{"compound": "GaN", "system": "As-on-N substitution adjacent to a Mn-on-Ga substitution, charge +2, spin 1, about C3v symmetry, nucleus: Ga with 3 N at 1.92 Å and 1 As at 2.32 Å, 3.8 Å from the atom with the most spin, mean of 3 alike", "method": "HSE06", "⁶⁹Ga quadrupolar coupling constant C_Q [MHz]": 25.0, "asymmetry of the EFG tensor": 0.13, "spin density integrated over the atom's Voronoi cell [electrons]": 0.000, "spin-up minus spin-down s occupation in the atom's PAW sphere [electrons]": 0.001, "site-projected net spin of p character (PAW sphere) [electrons]": 0.002, "atomic d spin population ρ_d (PAW sphere) [electrons]": -0.001}